Formula  Symmetry  System  measured  Method  Remark  Result
AlGaN2  P3m1, No. 156  -  -  DFT-PBEsol  -  computed Eg (direct) 2.564 eV
cubic RuSrO3  Pm-3m, No. 221  -  RuSrO3 (perovskite, Pnma): ordered moment 1.4 μB (for Ru, neutron diffraction)  DFT-PBEsol  -  N(E) within ~0.2 eV of EF 0.598 states/eV per atom; spin polarization around the Fermi energy 10.30 %; largest atomic spin magnetic moment 1.014 Bohr magnetons
ZnMg3S4  Pm-3m, No. 221  -1.5% equibiaxial strain in (001)  -  DFT-PBE  without LO-TO splitting  highest Γ-point phonon frequency 343 cm^-1
CuIr  P-6m2, No. 187  -  -  DFT-r2SCAN  -  N(E) within ~0.2 eV of EF 1.100 states/eV per atom; average Fermi velocity 3.180 10⁵ m/s
B1 BaTe  -  -1.2% uniaxial deformation along [001]  -  PBEsol0  -  computed band-gap energy 2.7 eV
wurtzite CdTe  -  -  CdTe (F-43m): shear modulus 14.2 GPa, Young's modulus 36.5 GPa  WC  -  G_Hill 13.93 GPa; VRH Young's modulus 37.61 GPa; elastic constant C11 61.45 GPa; elastic constant C12 34.64 GPa; elastic constant C13 28.26 GPa
Au  -  pressure: 5 GPa  -  RPBE  -  N(E) within ~0.2 eV of EF 0.281 states/eV per atom; average Fermi velocity 13.77 10⁵ m/s
AuIn3  Pm-3n  -  -  DFT-PBE  -  volume per atom 25 Å^3/atom